[HISS] Zr2GaC [P63/mmc]: theoretical VBM–CBM gap = 0.00 eV
[DFT-HSE06] monoclinic MgSbO2F [P21/m, monoclinic], +1% uniaxial strain along [001]: theoretical VBM–CBM gap = 4.38 eV
[DFT-r2SCAN] monoclinic GdSiO [C2/m, monoclinic], +1% uniaxial strain along [11-20]: theoretical VBM–CBM gap = 0.65 eV
[DFT (LDA)] monoclinic Sc2Y2Se3S [Pm, monoclinic], -3% biaxial strain in the (001) plane, other dimensions held: theoretical VBM–CBM gap = 0.00 eV
[HSE03+SOC] orthorhombic Mn2V3TaTi4 [Amm2, orthorhombic], +2% uniaxial strain along [100]: theoretical VBM–CBM gap = 0.00 eV
[DFT-HSE06] tetragonal In3AuBa [I4mm, tetragonal]: theoretical VBM–CBM gap = 0.00 eV
[DD-PBE0] InAlBP3 [Cm], +1.2% uniaxial strain along [010]: theoretical VBM–CBM gap = 1.07 eV
[DFT-HSE06] tetragonal ordered In0.4Ga0.6Sb [I-4m2, tetragonal]: theoretical VBM–CBM gap = 0.42 eV [expt.: In0.4Ga0.6Sb (alloy, F-43m): band gap 0.4 eV (polycrystal, 300 K, electrical and optical)]